DFT results

[LDA] rutile TiO2 with 1 Ti replaced by Ca and 1 oxygen vacancy in a supercell of 12 formula units, lowest arrangement found, stress-free, space group Pm, the ideal rutile cell's axes a ≤ b (remark: the same calculation in r2SCAN+rVV10 missed its lab check; the rutile cell is partly reconstructed; the rutile cell can't hold a distortion that may lower it; functionals disagree on whether it's polar; the cell is polar, so this may be a frozen ferroelectric's response; undoped rutile TiO2 comes out much too soft): soft TO mode frequency for E ∥ a = 31 cm^-1, polar soft-mode frequency ω_SM along b = 31 cm^-1, frequency of the soft mode polarized along c = 56 cm^-1, soft-mode share of the a-axis lattice permittivity = 0.22, soft-mode fraction of the ionic dielectric constant along b = 0.22, relative contribution of the soft mode to the lattice dielectric constant along c = 0.34
[RPBE//rev-vdW-DF2] SiN adsorbed on Al-terminated Al3Ta(110) (remark: the same calculation in rev-vdW-DF2 missed its lab check): formation energy relative to NH3(g), SiH4(g) and H2(g) = 0.12 eV
[r2SCAN+rVV10] Mo(110) with one threefold-site O atom per two top-layer Mo atoms (2×1 periodicity), surface Mo atom (bonded to O and 10 Mo, and to F of the adsorbate; 1.1 Å below the adsorbate-free surface's top heavy atom; one of 2 alike) beside adsorbed atomic F, coverage 0.89 per nm²: d(Mo–O) = 2.05 Å, minimum Mo–Mo bond length = 2.60 Å, longest Mo–Mo bond = 3.24 Å, Mo(surface)-F(adsorbate) bond distance = 2.31 Å
[HSE06 on r2SCAN geometries] aluminium antimonide in F-43m, No. 216, glide on (111) with slip vector 1/2[1-10], in the shuffle set, with 2×10²⁰ free electrons per cm³ (remark: not checked against measurements): γ_us (normal and lateral relaxation) = 874 mJ/m²
[r2SCAN+rVV10] pyridine adsorbed on bare AlN(10-10), coverage 1.08 per nm², intact: sum of the net atomic Bader charges over the adsorbate = -0.05 e, adsorption-induced vacuum level shift = -1.60 eV
[ωB97X-D3(BJ)] gaseous IrHF2⁻, doublet, anion of: difluorohydridoiridium: zero-point energy E_ZP = 0.263 eV
[B3LYP-D4/C-PCM] the second transition state in the aqueous cleavage of the Si-O bond of SiH2(OSiH3)-OSiH3 (a cluster model of hydrogen silsesquioxane) by H3PO4, 3 further explicit waters, etchant at 1 mol/L, associative path; at this point: H transfer: Si–O(leaving group) distance = 1.919 Å, imaginary-mode frequency ν_i (magnitude) = 511 cm^-1
[HSE06] substitutional F on the O site in amorphous In-Ga-O (In:Ga = 1:2), at an O site originally bonded to Ga at 1.84 Å, Ga at 1.88 Å, In at 2.17 Å (remark: a learned potential made the glass; not checked against measurements; one site in one model): incorporation energy of ½F2 into the O vacancy (initial charge 0, final charge +1, Fermi energy at the CBM, negative if exothermic) = -4.51 eV, incorporation energy of ½F2 into the O vacancy (initial charge +2, final charge +1, Fermi energy at the CBM, negative if exothermic) = -3.16 eV